Compound & Case & Method & Remark & Transition-state energy (relative to the separated reactants) [eV] & Activation barrier (from the adsorbed state) [eV] \\
\hline
amorphous SiO$_{2}$ film surface with an areal OH density of 4.1/nm² & reaction [C2H3O2]* + HfCp2Cl2 → Cl* + [C2H3O2]Hf(C5H5)2Cl (HfCp2Cl2 = dichlorobis(cyclopentadienyl)hafnium) at a full inhibitor layer of acetic acid (bound by AcOH + OH* → C2H3O2* + H2O; 3.4 per nm²), surface cell area 1.45 nm² & r²SCAN+rVV10 & not checked against measurements; a spectator ligand has slipped on or left its metal; from a constrained structure, not a true saddle; one patch of a glass that a learned potential made; the slab has a lower form & 1.37 & 2.30 \\